Simulation summary

At the the study of doping limits (r2SCAN+rVV10, against HSE06's band edges) level, monoclinic Sn2InBi3Se8 (C2/m) shows a depth of the n-type pinning level below the bottom of the conduction band of -0.03 eV and a p-type Fermi-level pinning energy above the valence-band maximum of 0.48 eV. According to G0W0@HSE06, trigonal ordered Mg0.2Cd0.8O (P3m1) (start: HSE06) has a lowest direct HSE06+G0W0 bandgap of 1.67 eV and a minimum direct gap minus fundamental gap (G0W0 on HSE06) of 0.00 eV. According to r2SCAN+rVV10, the rhombohedral GaHgSbTe(01-18) surface (R3m) has a specific surface energy of 0.45 J/m2. At the r2SCAN+rVV10 level, 2H delafossite copper(I) aluminate shows a formation enthalpy of -2.33 eV atom⁻¹.